Compound, Space group, System, Theory, Remark, Result
zinc-blende CdO, -, "biaxial ε∥ = +1.5%, (001) plane", WC, -, lowest zone-centre optic mode frequency (negative when imaginary) 316.5 cm-1
trigonal Ge2SbGaTe5, P3m1, "biaxial ε∥ = +2%, (0001) plane", vdW-DF-C09, -, strain energy per atom 4.971 meV per atom; average in-plane stress (tensile positive) 1.419 GPa
In4Se3S, -, sheet, DFT (PBEsol), doubtful, electron affinity (EA) 4.4 eV
trigonal Ca6Sb3Br2Cl, P31m, -, PBE+D3(BJ), -, formation energy from the elements -1.5 eV per atom
orthorhombic Zr2TiN3, Immm, -, PET-OMat-S (machine-learned potential), -, lowest zone-centre optic mode frequency (negative when imaginary) 151.6 cm-1
trigonal GeSSe, P-3m1, -, SCAN, doubtful: it includes the strain energy of another functional's geometry, formation energy from the elements -0.2 eV per atom
tetragonal LuIn2Ga, P4/mmm, -, SevenNet-0 (machine-learned potential), -, elastic stiffness constant C44 19.02 GPa; Poisson's ratio from the Hill-averaged bulk and shear moduli 0.403; longitudinal sound speed in the polycrystalline material 2.804 km s⁻¹; transverse wave speed cT in a polycrystalline solid 1.133 km s⁻¹; θD from elastic constants 134.8 K
GaAlP2, P-4m2, -, MS2, -, cell volume per atom 21 Å³ per atom